Computed values

CuCoNb [Imma, orthorhombic], -2.4% uniaxial strain along [001]
functional: r2SCAN
distance from niobium to the furthest atom in its first coordination sphere: 2.978 angstrom
average lateral strain: 0.962 %

NbAlLu₄O₁₀ [Cc, monoclinic], -2.4% biaxial strain in the (100) plane
functional: PBE
distance from niobium to the furthest atom in its first coordination sphere: 1.861 angstrom
relative change in the (100) interplanar spacing: 2.181 %

WNbO₄ [Cmmm, orthorhombic], -2.4% uniaxial strain along [100]
functional: PBE
distance from niobium to the furthest atom in its first coordination sphere: 2.057 angstrom
average lateral strain: 0.525 %

yttrium orthoniobate [P2₁/c, monoclinic], -1.2% uniaxial strain along [001]
functional: PBE
distance from niobium to the furthest atom in its first coordination sphere: 2.061 angstrom
average lateral strain: 0.396 %

TaNb3N4 [Pmm2]
functional: PBEsol
distance from niobium to the furthest atom in its first coordination sphere: 2.202 angstrom

TiNbCu2 [Pmm2], at 4 GPa
functional: PBE
distance from niobium to the furthest atom in its first coordination sphere: 2.800 angstrom
ΔV/V_0: -2.848 %

WNbSi₄ [Amm2, orthorhombic]
functional: PBE
distance from niobium to the furthest atom in its first coordination sphere: 2.745 angstrom

MoNb₃S₈ [Cm, monoclinic], -1.2% biaxial strain in the (100) plane
functional: PBE+D3(BJ)
distance from niobium to the furthest atom in its first coordination sphere: 2.471 angstrom
relative change in the (100) interplanar spacing: 0.430 %

NbNi3 [Pmmn], -3% biaxial strain in the (001) plane
functional: PBE
distance from niobium to the furthest atom in its first coordination sphere: 2.684 angstrom
relative change in the (001) interplanar spacing: 2.958 %

NbHfN₂ [Imma, orthorhombic], at 10 GPa
functional: PBEsol
distance from niobium to the furthest atom in its first coordination sphere: 2.213 angstrom
ΔV/V_0: -2.982 %

Mo₂WNbS₈ [Pmm2, orthorhombic]
functional: PBE+D3(BJ)
distance from niobium to the furthest atom in its first coordination sphere: 2.451 angstrom

VNbO₄ [Pmn2₁, orthorhombic]
functional: PBEsol
distance from niobium to the furthest atom in its first coordination sphere: 2.160 angstrom

Nb2AsP [Cm], -1.6% uniaxial strain along [100]
functional: PBE
distance from niobium to the furthest atom in its first coordination sphere: 2.644 angstrom
average lateral strain: 0.423 %

TiNbO4 [Pmma], -1.5% uniaxial strain along [010]
functional: r2SCAN
distance from niobium to the furthest atom in its first coordination sphere: 2.078 angstrom
average lateral strain: 0.629 %

NbVO5 [Cm], -0.8% biaxial strain in the (001) plane
functional: PBEsol
distance from niobium to the furthest atom in its first coordination sphere: 2.236 angstrom
relative change in the (001) interplanar spacing: 0.801 %

K₂SbNbO₆ [Pmm2, orthorhombic], -2% biaxial strain in the (100) plane
functional: PBEsol
distance from niobium to the furthest atom in its first coordination sphere: 2.005 angstrom
relative change in the (100) interplanar spacing: 0.797 %

Nb₃AsP₂ [Imm2, orthorhombic]
functional: PBE
distance from niobium to the furthest atom in its first coordination sphere: 2.628 angstrom

Ti₂ZrNbSi₄ [Pmmm, orthorhombic]
functional: PBEsol
distance from niobium to the furthest atom in its first coordination sphere: 2.992 angstrom

ordered Ta₀.₅Nb₀.₅As [Imm2, orthorhombic], +0.5% biaxial strain in the (001) plane
functional: r2SCAN
distance from niobium to the furthest atom in its first coordination sphere: 2.633 angstrom
relative change in the (001) interplanar spacing: -0.464 %

Nb₄Ta₂CN₂ [C2, monoclinic], +1% uniaxial strain along [001]
functional: r2SCAN
distance from niobium to the furthest atom in its first coordination sphere: 2.181 angstrom
average lateral strain: -0.285 %

ordered Ta₀.₅Nb₀.₅O₂ [Cmmm, orthorhombic], at 5 GPa
functional: r2SCAN
distance from niobium to the furthest atom in its first coordination sphere: 2.076 angstrom
ΔV/V_0: -1.812 %

NbHfNO₃ [P2₁, monoclinic], -1.5% biaxial strain in the (001) plane
functional: r2SCAN
distance from niobium to the furthest atom in its first coordination sphere: 2.214 angstrom
relative change in the (001) interplanar spacing: 1.177 %

ordered Ta₀.₂₅Nb₀.₇₅C [Pmmm, orthorhombic]
functional: r2SCAN
distance from niobium to the furthest atom in its first coordination sphere: 2.255 angstrom

NbTaO₅ [Pmn2₁, orthorhombic]
functional: PBEsol
distance from niobium to the furthest atom in its first coordination sphere: 2.218 angstrom

NbTa₂Si₆ [C222, orthorhombic], +2% biaxial strain in the (001) plane
functional: PBEsol
distance from niobium to the furthest atom in its first coordination sphere: 2.872 angstrom
relative change in the (001) interplanar spacing: -0.654 %

TaVNb2O10 [P1], -1.5% biaxial strain in the (010) plane
functional: PBE
distance from niobium to the furthest atom in its first coordination sphere: 2.226 angstrom
relative change in the (010) interplanar spacing: 1.529 %

ordered KTa₀.₅Nb₀.₅O₃ [Amm2, orthorhombic], +0.75% biaxial strain in the (001) plane
functional: PBEsol
distance from niobium to the furthest atom in its first coordination sphere: 2.067 angstrom
relative change in the (001) interplanar spacing: -0.592 %

TaNbN2 [Imm2]
functional: PBEsol
distance from niobium to the furthest atom in its first coordination sphere: 2.258 angstrom

VNb₇ [P2/m, monoclinic], +1.6% uniaxial strain along [010]
functional: PBEsol
distance from niobium to the furthest atom in its first coordination sphere: 3.306 angstrom
average lateral strain: -0.713 %

Co₂RuNb [Pmm2, orthorhombic], -0.5% uniaxial strain along [100]
functional: PBEsol
distance from niobium to the furthest atom in its first coordination sphere: 2.668 angstrom
average lateral strain: 0.183 %

Nb₃Ta₂ZrN₆ [Cm, monoclinic], -0.75% uniaxial strain along [001]
functional: PBEsol
distance from niobium to the furthest atom in its first coordination sphere: 2.232 angstrom
average lateral strain: 0.191 %

ordered Ta₀.₅Nb₀.₅P₂ [Cm, monoclinic], +0.75% uniaxial strain along [100]
functional: PBE
distance from niobium to the furthest atom in its first coordination sphere: 2.633 angstrom
average lateral strain: -0.167 %